amorphous InGaZnO4 of low density (5.53 g/cm³), O atom (bonded to 1 In and 2 Zn at 1.91 to 2.05 Å), defect-free, quenched sample 3 by LAK on r2SCAN geometries (remark: such values missed their lab check; a learned potential made the glass) → C_Q (e²qQ/h) of ¹⁷O 4.65 MHz